Simulation summary

## Sr2BiI (R-3m, no. 166)
PET-OMAD-S (machine-learned potential) results
elastic constant C44: 13.39 GPa
Poisson's ratio (Hill average): 0.253
longitudinal speed of sound in a polycrystal: 2.642 km/s
transverse speed of sound in a polycrystal: 1.520 km/s
elastic Debye temperature: 147.8 K

## Cd2STe (R3m)
DFT-r2SCAN results
remark: without LO-TO splitting
highest zone-center phonon frequency: 284 cm-1

## Rb6Cl2I3Br (C2, no. 5)
rev-vdW-DF2 results
remark: doubtful: it includes the strain energy of another functional's geometry
formation energy: -1.9 eV/atom

## CdLaPt2Al2 (P-3m1, no. 164)
DFT-HSE06 results
lowest optical phonon at the zone centre (negative if imaginary): 75.68 cm⁻¹

## MgTa2C (R3m)
WC results
density of states within about 0.2 eV of the Fermi level: 0.400 states/eV per atom
mean Fermi velocity: 2.944 10⁵ m/s

## LaTi2InC (P4/mmm, no. 123)
DFT-PBEsol results
remark: without LO-TO splitting
highest zone-center phonon frequency: 537 cm-1

## Be4Se3O (P-43m, no. 215)
SevenNet-0 (machine-learned potential) results
volume: 14 Å³/atom

## Gd3InO (P-4m2)
SevenNet-l3i5 (machine-learned potential) results
formation energy: -1.5 eV/atom